{"compound": "KNb4O6", "space_group": "P4/mmm", "method": "r2SCAN, from the Fermi surface", "⟨ωp⟩ [eV]": 3.49}
{"compound": "Ba2Ag2Sn", "space_group": "#15", "method": "r2SCAN+rVV10, from the Fermi surface", "⟨ωp⟩ [eV]": 0.89}
{"compound": "Zr4GeSb7", "space_group": "#6", "method": "r2SCAN, from the Fermi surface", "⟨ωp⟩ [eV]": 2.52}
{"compound": "ScAl2Ge2", "space_group": "#164", "method": "r2SCAN, from the Fermi surface", "⟨ωp⟩ [eV]": 4.50}
{"compound": "CaAu2In", "space_group": "#194", "method": "r2SCAN, from the Fermi surface", "⟨ωp⟩ [eV]": 5.63}
{"compound": "NaCa2N", "space_group": "#160", "method": "r2SCAN, from the Fermi surface", "⟨ωp⟩ [eV]": 3.72}
{"compound": "Ti3Pt", "space_group": "Pm-3n", "method": "r2SCAN, from the Fermi surface", "⟨ωp⟩ [eV]": 3.15}
{"compound": "LiCu6", "space_group": "R-3", "method": "r2SCAN, from the Fermi surface", "⟨ωp⟩ [eV]": 7.50}
{"compound": "CaAg2Ge2", "space_group": "#139", "method": "r2SCAN, from the Fermi surface", "⟨ωp⟩ [eV]": 5.44}
{"compound": "RuPt3", "space_group": "#123", "method": "r2SCAN, from the Fermi surface", "⟨ωp⟩ [eV]": 6.94}
{"compound": "Y2Pt3Cu", "space_group": "#194", "method": "r2SCAN, from the Fermi surface", "⟨ωp⟩ [eV]": 3.27}
{"compound": "Mo3Cr", "space_group": "Fm-3m", "method": "r2SCAN, from the Fermi surface", "⟨ωp⟩ [eV]": 5.43}
{"compound": "Ti3Co4Zn", "space_group": "#166", "method": "r2SCAN, from the Fermi surface", "⟨ωp⟩ [eV]": 3.27}
{"compound": "K3BaNb4O12", "space_group": "#229", "method": "r2SCAN+rVV10, from the Fermi surface", "⟨ωp⟩ [eV]": 2.89}
{"compound": "beta-MoTe2", "method": "r2SCAN+rVV10, from the Fermi surface", "⟨ωp⟩ [eV]": 1.03}
{"compound": "BiPtTe", "space_group": "P213", "method": "r2SCAN+rVV10, from the Fermi surface", "⟨ωp⟩ [eV]": 3.91}
{"compound": "WZnAl2", "space_group": "#139", "method": "r2SCAN, from the Fermi surface", "⟨ωp⟩ [eV]": 2.34}
{"compound": "V3B2", "space_group": "P4/mbm", "method": "r2SCAN, from the Fermi surface", "⟨ωp⟩ [eV]": 4.01}
{"compound": "ZrHSe", "space_group": "#187", "method": "r2SCAN+rVV10, from the Fermi surface", "⟨ωp⟩ [eV]": 5.81}
{"compound": "Sr2CuGa", "space_group": "#38", "method": "r2SCAN, from the Fermi surface", "⟨ωp⟩ [eV]": 3.49}
{"compound": "Ca3Bi2O7", "space_group": "Cmc21", "method": "r2SCAN, from the Fermi surface", "⟨ωp⟩ [eV]": 2.10}
{"compound": "TaMo2Be2", "space_group": "#127", "method": "r2SCAN, from the Fermi surface", "⟨ωp⟩ [eV]": 4.10}
{"compound": "TiAl4C4", "space_group": "#164", "method": "r2SCAN, from the Fermi surface", "⟨ωp⟩ [eV]": 1.53}
{"compound": "YFe2Al10", "space_group": "#63", "method": "r2SCAN, from the Fermi surface", "⟨ωp⟩ [eV]": 1.52}
{"compound": "NbW3", "space_group": "#225", "method": "r2SCAN+rVV10, from the Fermi surface", "⟨ωp⟩ [eV]": 7.08}
{"compound": "MoCr2", "space_group": "#227", "method": "r2SCAN+rVV10, from the Fermi surface", "⟨ωp⟩ [eV]": 3.45}
{"compound": "Y2TiNi3", "space_group": "#166", "method": "r2SCAN, from the Fermi surface", "⟨ωp⟩ [eV]": 3.75}
{"compound": "RuP", "space_group": "#62", "method": "r2SCAN, from the Fermi surface", "⟨ωp⟩ [eV]": 2.01}
{"compound": "Y5AlTe4", "space_group": "I4/m", "method": "r2SCAN, from the Fermi surface", "⟨ωp⟩ [eV]": 3.43}
{"compound": "YCu2P2", "space_group": "#164", "method": "r2SCAN, from the Fermi surface", "⟨ωp⟩ [eV]": 4.78}